Calculated properties

## sliding vdW heterobilayer (top layer CdCl2, bottom layer ZrSe2, 0° twist, initial stacking AbC AbC, final stacking AbC BcA), registry given bottom first, anions in caps, strained to a shared lattice constant a
r²SCAN+rVV10 results
remark: not checked against measurements
ΔE_slide out of AbC AbC stacking: 17.15 meV per unit cell
energy barrier per unit area for interlayer sliding away from AbC AbC stacking: 1.373 meV/Å^2
sliding barrier out of AbC BcA stacking: 9.36 meV per unit cell
interlayer shear strength τs out of AbC AbC stacking: 295 MPa

## ordered Mg0.5Zn0.5O (Pmc21), Sn on the Mg site (SnMg), ordered compound, μi set to the pure elements
rev-vdW-DF2 with HSE06 band edges results
remark: an unsure finite-size correction; not checked against measurements
formation energy with the Fermi level at midgap: 2.60 eV
energetically most favorable charge state, Fermi level halfway between VBM and CBM: 2 e